Computed values

Ti7Bi2 [No. 189]
functional: r²SCAN
Fermi-level density of states: 0.76 per eV per atom

Ca2Ag3Zn2 [No. 12]
functional: r²SCAN
Fermi-level density of states: 0.40 per eV per atom

Zr2Fe2GeSiC [Cm]
functional: r²SCAN
Fermi-level density of states: 0.29 per eV per atom

CaNiAu [No. 74]
functional: r²SCAN
Fermi-level density of states: 0.39 per eV per atom

Fe3Sb(PO4)6 [No. 146]
functional: r2SCAN+U
Fermi-level density of states: 0.22 per eV per atom

V4ZnC3 [No. 194]
functional: r²SCAN
Fermi-level density of states: 0.41 per eV per atom

PdAu2 [No. 166]
functional: r²SCAN
Fermi-level density of states: 0.42 per eV per atom

LaCu9Zn3 [No. 12]
functional: r²SCAN
Fermi-level density of states: 0.44 per eV per atom

K2EuP2S7 [C2]
functional: r2SCAN+rVV10
Fermi-level density of states: 0.34 per eV per atom

LuTi2Ga4 [I4/mmm]
functional: r²SCAN
Fermi-level density of states: 0.49 per eV per atom

Cs3ScU2Se6 [C2/m]
functional: r2SCAN+rVV10
Fermi-level density of states: 0.073 per eV per atom

Cu2RuGa [No. 123]
functional: r²SCAN
Fermi-level density of states: 0.37 per eV per atom

CuSnSbTe3 [P21/m]
functional: r2SCAN+rVV10
Fermi-level density of states: 0.26 per eV per atom

Ti6VSn [Amm2]
functional: r²SCAN
Fermi-level density of states: 0.89 per eV per atom

MoNi12Ga3 [No. 123]
functional: r²SCAN
Fermi-level density of states: 0.44 per eV per atom

Hf2ZnP [No. 11]
functional: r²SCAN
Fermi-level density of states: 0.45 per eV per atom

La2ZrIr4Ge3 [No. 115]
functional: r²SCAN
Fermi-level density of states: 0.40 per eV per atom

TiMn3Pt12 [No. 123]
functional: r²SCAN
Fermi-level density of states: 0.72 per eV per atom

CaYCu2Si2 [No. 164]
functional: r²SCAN
Fermi-level density of states: 0.25 per eV per atom

Sc2ZrSi2 [P4/mbm]
functional: r²SCAN
Fermi-level density of states: 0.71 per eV per atom

MnFe2 [No. 141]
functional: r²SCAN
Fermi-level density of states: 0.35 per eV per atom

Sr2Co12P7 [No. 174]
functional: r²SCAN
Fermi-level density of states: 0.25 per eV per atom

CaIn5Ga [No. 123]
functional: r²SCAN
Fermi-level density of states: 0.40 per eV per atom

Ca2FeO4 [No. 64]
functional: r2SCAN+U
Fermi-level density of states: 0.066 per eV per atom